DFT results

Q³ α-cristobalite SiO2(101) surface (4.9 SiOH nm⁻²), band of the Si-O stretch of OH bonded to Si (mixed with the motion of the slab's own bonds; bend of OH bonded to Si; the higher in wavenumber of 2 such; 5 modes per cell) at the reacting site after the step O-H* + HfCp2Cl2 → O-Hf(C5H5)2Cl* + HCl, cell area 1.6 nm² by DFT (PBEsol) (remark: the product may have lower forms) -> mean length of the stretching bonds 1.630 Å
unsupported 6-cation-layer (001) slab cleaved from ferroelectric o-HfO2 (Pca21), bulk polarization along c, 1×2 supercell, F⁻ bound to the positive termination and F in place of O on the negative one, 1 of each per 52 Å² cell by r2SCAN+rVV10 (remark: not checked against measurements) -> polar displacement in the film's middle as a share of the bulk's (along the bulk's direction) 56 %, polar displacement of the cations relative to the anions in the film's middle (in-plane magnitude) 0.062 Å, polar displacement of the cations relative to the anions in the film's middle (toward the positive face) 0.162 Å
formation of N(CH3)2* and NH2* from (CH3)2NNH2* on ruthenium (0001) precovered with NH at an areal density of 9.8 × 10¹⁴ cm⁻², surface cell area 1.02 nm² by harmonic transition-state theory on r2SCAN+rVV10//rev-vdW-DF2 (remark: the same calculation in rev-vdW-DF2 missed its lab check on clean surfaces' barriers; the layer rearranges into a higher form than its reference, and a lower one may exist; may be too fast, as any rise to the separated fragments isn't counted) -> log10 of the forward rate constant in s⁻¹ (200 °C) 4.9, log10 of the forward rate constant in s⁻¹ (300 °C) 5.9, log10 of the forward rate constant in s⁻¹ (400 °C) 6.7